DFT results

[r2SCAN] interfacial Au in the Mo(110)/Al2O3(0001) coincidence interface (alpha polymorph of Al2O3, Al-terminated), site of lowest segregation energy, one solute atom per 0.77 nm², near-coincidence match of 11:4 surface cells, in-plane rotation 7.1°, misfit accommodated by straining Al2O3 2.4% and -3.9% (remark: an idealized interface, with no sites tried inside the Al2O3): distance between the gold solute and its closest aluminum neighbor = 2.72 Å, distance between the gold solute and its closest molybdenum neighbor = 2.79 Å, distance between the gold solute and its closest oxygen neighbor = 3.24 Å, QTAIM charge of the Au solute = -1.40 e, Voronoi volume of the Au solute = 18.4 Å^3